First-principles data

An aluminum atom occupying a tin lattice site neighboring an aluminum atom occupying a tin lattice site (Al_{Sn}–Al_{Sn}) in rutile SnO2 (charge -1, spin 1/2, about Cs symmetry, nucleus: Sn with 6 O at 2.05 to 2.11 Å, 3.55 Å from the atom with the most spin) was studied in PBEsol on HSE06 geometries (remark: the isotropic part lacks core polarization), where its isotropic component of the tin-119 hyperfine tensor equals 33.4 MHz and its ¹¹⁹Sn dipolar hyperfine coupling T (A∥ = a_iso + 2T) equals -0.45 MHz.